We ran PET-MAD-S 1.6 (machine-learned potential) on trigonal Au2 La1 P2 Sr1 [No. 164] and found that its atomic volume is 23 Å³ per atom.
We ran LDA on triclinic Al2 Be1 Se1 Te3 [No. 1] (remark: doubtful: it includes the strain energy of another functional's geometry) and found that its ΔHf is -0.5 eV/atom.
When tetragonal Cu1 Sc1 Zn1 Zr1 [No. 99] is calculated with WC (remark: doubtful: a missing or small moment may come from starting with too little spin, or none), the magnetic moment is 0.0 μB/atom.
We ran r2SCAN on tetragonal Br4 I2 K2 Te1 [No. 87] (+3% biaxial strain parallel to (001)) and found that its total energy per atom referenced to zero strain is 2.440 meV per atom and its half-trace of the in-plane stress tensor (compression negative) is 0.311 GPa.